Computed values

According to r2SCAN+rVV10, InS in R3m has a minimum indium–sulfur bond distance d_min of 2.52 Å.
At the r2SCAN level, Rb2NaLi2ReO6 in C2/m shows a minimum rhenium–oxygen bond distance d_min of 1.89 Å, a minimum lithium–oxygen bond distance d_min of 1.94 Å, a minimum sodium–oxygen bond distance d_min of 2.38 Å and a minimum rubidium–oxygen bond distance d_min of 2.76 Å.
At the r2SCAN level, RuZnSi4 in I4/mcm shows a nearest-neighbour Si–Si distance of 2.41 Å and a minimum ruthenium–zinc bond distance d_min of 2.44 Å.
At the r2SCAN level, TiW5 in Cmmm shows a nearest-neighbour W–W distance of 2.70 Å and a minimum titanium–tungsten bond distance d_min of 2.74 Å.
At the r2SCAN level, Mg5Ge2Bi2 in Cmce shows a nearest-neighbour Ge–Ge distance of 2.60 Å, a minimum magnesium–germanium bond distance d_min of 2.68 Å and a minimum magnesium–bismuth bond distance d_min of 3.05 Å.
At the r2SCAN level, YMnRuC2 in I-4m2 shows a minimum manganese–carbon bond distance d_min of 2.07 Å, a minimum ruthenium–carbon bond distance d_min of 2.07 Å and a minimum yttrium–carbon bond distance d_min of 2.90 Å.
At the r2SCAN level, Sc6VTe2 in P-62m shows a minimum scandium–vanadium bond distance d_min of 2.71 Å and a minimum scandium–tellurium bond distance d_min of 3.01 Å.
At the r2SCAN level, MgHfTi in Cmcm shows a nearest-neighbour Ti–Ti distance of 2.64 Å, a minimum hafnium–titanium bond distance d_min of 2.92 Å and a minimum magnesium–titanium bond distance d_min of 2.99 Å.
According to r2SCAN, Zr5MnZn4 in P4/mmm has a minimum zirconium–zinc bond distance d_min of 2.87 Å and a minimum zirconium–manganese bond distance d_min of 2.89 Å.
According to r2SCAN+rVV10, IrH2Br6 in C2/c has a minimum hydrogen–bromine bond distance d_min of 1.45 Å and a minimum iridium–bromine bond distance d_min of 2.42 Å.
At the r2SCAN level, Ti2Nb2Rh in I4/mmm shows a minimum titanium–rhodium bond distance d_min of 2.72 Å and a nearest-neighbour Nb–Nb distance of 2.78 Å.
According to r2SCAN+rVV10, Ba2Cd2As2O in P63/mmc has a minimum cadmium–oxygen bond distance d_min of 2.28 Å, a minimum barium–oxygen bond distance d_min of 2.61 Å, a minimum cadmium–arsenic bond distance d_min of 2.69 Å and a minimum barium–arsenic bond distance d_min of 3.34 Å.